DFT results

With PBEsol, we obtain for LiSbS2 (space group P4/mmm) (at 4 GPa) an enthalpy with the Pmmm phase taken as zero of -289.8 meV atom⁻¹.
Calculations on orthorhombic BrI2PbRb (space group Pmmm) (at 1.5 GPa, started as P21/m) with PET-OMat-S (machine-learned potential) yield an enthalpy with the Pmmm phase taken as zero of 0.000 meV atom⁻¹.